Calculated properties

compound & space group & theory & volume [Å³/atom] \\
\hline
Mn3FeGe3 & Cmcm & DFT-r2SCAN & 14.6 \\